Simulation summary

formula & symmetry & system & theory & remark & result \\
\hline
Ag₆BiIn₂Sb & No. 187 & - & DFT-LDA & - & near-Fermi-level density of states (DOS, window half-width ≈ 0.2 eV) 0.413 states/eV per atom \\
B₂V₃ & No. 127 & +1.6% (001) biaxial strain & M06-SX & - & near-Fermi-level density of states (DOS, window half-width ≈ 0.2 eV) 0.205 states/eV per atom \\
As2Ir2O7 & Fd-3m & - & MS1 & - & reflectivity R(λ = 589 nm) 18.49 %; 589 nm refractive index 1.927; optical constant k at λ = 589 nm 0.943; 193 nm refractive index 1.882; optical constant k at λ = 193 nm 1.839 \\
Al₂B₆N₅P₃ & No. 156 & uniaxial [11̄00] strain of +2%, laterally clamped & DFT (PBEsol) & - & median energy of optical excitations 6.932 eV; strain energy per atom 4.134 meV atom⁻¹; uniaxial stress (+ tensile, − compressive) 6.750 GPa \\
CoNi₄Si₃Y₂ & No. 115 & - & r2SCAN meta-GGA & - & atomic volume 15 Å^3/atom \\
Ba₈GeP₈Sn₃ & No. 1 & - & r2SCAN meta-GGA & doubtful: it includes the strain energy of another functional's geometry & enthalpy of formation -1.0 eV/atom \\
BaLaO₆SrTa & No. 8 & - & MACE-MPA-0 (machine-learned potential) & - & atomic volume 16 Å^3/atom \\
In3Se & R-3m & - & HSE06 hybrid DFT & - & near-Fermi-level density of states (DOS, window half-width ≈ 0.2 eV) 0.311 states/eV per atom; mean carrier speed at the Fermi energy 10.16 10⁵ m/s; total-energy difference E − E_Imm2 -28.37 meV atom⁻¹ \\
antiperovskite Ba₃OSn & - & - & PBE0-1/3 & doubtful: the k-mesh, or the interpolation on it, may be too coarse & calculated direct band gap 0.652 eV \\
Ir₂PdPt & No. 123 & - & rVV10 & - & lowest zone-centre optic mode frequency (negative when imaginary) 84.92 cm^-1 \\
Mg₂O₇SrTi₂ & No. 8 & Cm ordering, 50% unlike pairs & DFT-LDA & doubtful: it includes the strain energy of another functional's geometry & ΔE relative to the Imm2 configuration 102.6 meV atom⁻¹ \\
AgCu₂Pt & No. 10 & - & MACE-MPA-0 (machine-learned potential) & - & Hill shear modulus 48.51 GPa; aggregate Young's modulus Y (VRH) 130.8 GPa; Poisson's ratio from the Hill-averaged bulk and shear moduli 0.348; polycrystalline P-wave velocity 4.116 km s⁻¹; aggregate shear-wave velocity V_S 1.989 km s⁻¹; Debye temperature from elastic constants 272.6 K \\